Computed values

r2SCAN+rVV10 run on clean Si(001)-2×1 with a single Ge atom at the nearest non-bonded equivalent surface site, reaction SiH3CH3(g) → SiH2CH3* + H* (dissociative adsorption) at the two atoms of one dimer (bare Si and bare Si), surface cell area 2.36 nm² (remark: this method missed its lab check on barriers) finished: barrier height referenced to the adsorbed state = 0.36 eV, transition-state energy relative to the separated reactants = -0.30 eV, reverse activation energy = 2.02 eV, max(E_j − E_i) over all states i and later states j of the reaction path = 0.36 eV
optB88-vdW//r2SCAN+rVV10 run on methylated amorphous SiO2 with 2.8 Si-CH3/nm² and 1.4 OH/nm² (model of SiOCH), reaction O-H* + AlMe3 → O-AlMe2* + CH4 (AlMe3 = trimethylaluminium), 1.45 nm² surface unit cell (remark: r2SCAN+rVV10 missed its lab check on barriers; one patch of a glass that a learned potential made; the slab may have a lower form) finished: surface reaction barrier starting from the adsorbed state = 0.37 eV, transition-state energy relative to the separated reactants = -0.66 eV
HSE06-D3(BJ)//r2SCAN+rVV10 run on otherwise clean Ge(001)-2×1, strained by +1.5% in its plane, reaction H* + H* → H2(g) (recombinative desorption) at the two atoms of one dimer (Ge-H and Ge-H), 2.64 nm² cell (remark: r2SCAN+rVV10 missed its lab check on barriers) finished: activation barrier = 2.01 eV, barrier for the back reaction of the adsorbed products = 0.89 eV
HSE06-D3(BJ)//r2SCAN+rVV10 run on Si(100)-(2×1):H, one H per surface dimer atom, reaction Si-H* + SiPh(OMe)3 → Si-SiPh(OMe)2* + MeOH (ligand exchange on a hydrogen-ended surface), surface cell area 1.18 nm² (remark: not checked against measurements) finished: barrier height referenced to the adsorbed state = 1.77 eV, transition-state energy relative to the separated reactants = 1.08 eV, barrier for the back reaction of the adsorbed products = 1.14 eV, overall energy barrier including desorption (largest rise from any state to a later one) = 1.77 eV
rev-vdW-DF2 on r2SCAN+rVV10 geometries run on hydrogenated a-C containing 36 atom % H (C96H54 supercell), reaction C=C + HF → C(F)-CH of one molecule with one C=C bond, bond with min. E_TS among those tested (remark: barely checked against measurements; the glass is a bond-switching model; probably about 0.2 eV too low, to judge by coupled cluster on molecules) finished: activation energy E_a from the lowest-energy pre-reaction state at the bond = 0.87 eV
rev-vdW-DF2//r2SCAN+rVV10 run on clean (100)-oriented TiN surface, reaction Ru(chd)(CO)3 → C9H7O3Ru* + H* (by C-H scission, on the surface's metal atoms; Ru(chd)(CO)3 = tricarbonyl(1,3-cyclohexadiene)ruthenium) at a full inhibitor layer of butanethiol (bound by BuSH → C4H9S* + ½ H2; 5.6 per nm²), 1.78 nm² surface unit cell (remark: not checked against measurements; from a constrained structure, not a true saddle; its electronic state is in doubt; the inhibitors move aside, over an unknown barrier; the reference layer relaxed to a lower form) finished: surface reaction barrier starting from the adsorbed state = 5.68 eV
optB88-vdW//r2SCAN+rVV10 run on Pt(111) (clean surface), reaction Mo(NMe2)4 → C8H23MoN4* + H* (by C-H scission; Mo(NMe2)4 = tetrakis(dimethylamido)molybdenum), 1.07 nm² surface unit cell (remark: r2SCAN+rVV10 missed its lab check on barriers) finished: surface reaction barrier starting from the adsorbed state = 0.83 eV
r2SCAN on r2SCAN+rVV10 geometries run on BPSG with an atomic ratio B:P:Si = 3:2:14 (modeled as Si28B6P4O75), reaction P-O + NH3 → P-NH2 + H-O of one molecule with one P-O bond, mean value for 3 representative bonds (remark: barely checked against measurements; the glass is a bond-switching model; probably about 0.2 eV too low, to judge by coupled cluster on molecules; at some sites a higher saddle may lie on the way; at some sites the H passes by way of another atom; at some sites it includes the molecule's move from another atom, where it may react more easily) finished: activation energy E_a from the lowest-energy pre-reaction state at the bond = 2.08 eV
HSE06-D3(BJ)//r2SCAN+rVV10 run on a-Si3N4 surface bearing 4.3 NH2 groups and 4.3 NH groups per nm², reaction Mo(PhEt)2 → Mo(PhEt)* + PhEt (Mo(PhEt)2 = bis(ethylbenzene)molybdenum), 1.16 nm² surface unit cell (remark: r2SCAN+rVV10 missed its lab check on barriers; a lower path may exist; crowded by its periodic images; from a constrained structure, not a true saddle; its edge-sharing tetrahedra may be unusually reactive; one patch of a glass that a learned potential made; the slab has a lower form) finished: surface reaction barrier starting from the adsorbed state = 1.87 eV
ωB97M-V//r2SCAN+rVV10 run on otherwise clean AlN(10-10) surface, reaction H* + H* → H2(g) (recombinative desorption) at two top atoms that surface each other across a trough (Al-H and N-H), surface cell area 1.23 nm² (remark: r2SCAN+rVV10 missed its lab check on barriers) finished: activation barrier = 1.27 eV, barrier for the back reaction of the adsorbed products = 0.12 eV, overall energy barrier including desorption (largest rise from any state to a later one) = 1.41 eV
r2SCAN+rVV10 run on amorphous Al2O3 (7.2 OH/nm²), etch step *Al + *OH + HCl(g) → *Al-Cl + H2O(g) (HCl turning OH into H2O), surface unit cell of 1.11 nm² (remark: not checked against measurements; a higher saddle may lie on the way; one patch of a glass that a learned potential made; the saddle covers only a later part of the step; the surface is metastable, as it has a lower form) finished: E_a from the initial state of the path = 0.30 eV, transition-state energy relative to the separated reactants = -0.53 eV, overall barrier including desorption (largest rise from any state to a later one) = 0.39 eV
ωB97M-V//r2SCAN+rVV10 run on amorphous HfO2 with 6.7 OH per nm², reaction O-H* + WF6 → O-WF5* + HF, 1.19 nm² cell (remark: r2SCAN+rVV10 missed its lab check on barriers; a higher saddle may lie on the way; a lower path may exist; includes a rearrangement of the surface; one patch of a glass that a learned potential made) finished: surface reaction barrier starting from the adsorbed state = 1.30 eV
r2SCAN+rVV10 run on hydroxylated (010) surface of β-Ga2O3 with terminal and bridging OH densities of 5.8 and 5.8 nm⁻², respectively, reaction O-H* + HfCl4 → O-HfCl3* + HCl (first ligand exchange), surface cell area 1.37 nm² (remark: this method missed its lab check on barriers; a higher saddle may lie on the way) finished: barrier height referenced to the adsorbed state = 1.60 eV, transition-state energy relative to the separated reactants = -0.97 eV, barrier for the back reaction of the adsorbed products = 0.01 eV, overall energy barrier including desorption (largest rise from any state to a later one) = 1.81 eV
RPBE//r2SCAN+rVV10 run on clean Si0.75Ge0.25(001)-2×1, strained to the lattice of Si (−1.0%), reaction SiH3CH3(g) → SiH2CH3* + H* (dissociative adsorption) at the two atoms of one dimer (bare Si and bare Si), 2.36 nm² cell (remark: r2SCAN+rVV10 missed its lab check on barriers; one random arrangement of the alloy) finished: barrier height referenced to the adsorbed state = 0.28 eV, transition-state energy relative to the separated reactants = 0.35 eV, reverse activation energy = 1.92 eV, max(E_j − E_i) over all states i and later states j of the reaction path = 0.35 eV
rev-vdW-DF2//r2SCAN+rVV10 run on otherwise H-covered Si(001)-2×1, with one Ga atom just under the site, reaction SiHCl3(g) → SiHCl2* + Cl* (dissociative adsorption) at the two atoms of one dimer (bare Si and bare Si), 2.36 nm² cell (remark: r2SCAN+rVV10 missed its lab check on barriers) finished: barrier height referenced to the adsorbed state = 0.42 eV, transition-state energy relative to the separated reactants = 0.06 eV, reverse activation energy = 1.77 eV, max(E_j − E_i) over all states i and later states j of the reaction path = 0.42 eV
HSE06-D3(BJ)//r2SCAN+rVV10 run on clean Ge(001)-2×1, reaction PH3(g) → PH2* + H* (dissociative adsorption; PH2 goes to the Ge atom and H to the P atom) at the two atoms of one dimer (bare Ge and bare P), 2.56 nm² cell (remark: r2SCAN+rVV10 missed its lab check on barriers; its electronic state is in doubt; the adsorbed state is at another site) finished: barrier height referenced to the adsorbed state = 1.12 eV
rev-vdW-DF2//r2SCAN+rVV10 run on anatase TiO2 (101) surface without adsorbates, etch step SOCl2(g) → Cl (on 1 Ti) + SOCl (on 1 O and 1 Ti) (SOCl2 breaking its S-Cl bond), 1.16 nm² supercell (remark: not checked against measurements) finished: E_act (adsorbed reactants → TS) = 0.39 eV, transition-state energy relative to the separated reactants = -0.31 eV, reverse activation energy = 0.74 eV, overall forward barrier (maximum energy rise between any two states in reaction order) = 0.39 eV
HSE06-D3(BJ)//r2SCAN+rVV10 run on otherwise H-covered GaN(0001) surface at −3.0% biaxial in-plane strain, reaction CH3* + H* → CH4(g) (recombinative desorption) at two neighbouring top atoms (Ga-CH3 and Ga-H), H-covered to 0.75 monolayer, 0.99 nm² periodic surface cell (remark: r2SCAN+rVV10 missed its lab check on barriers) finished: activation barrier = 2.62 eV, barrier for the back reaction of the adsorbed products = 0.42 eV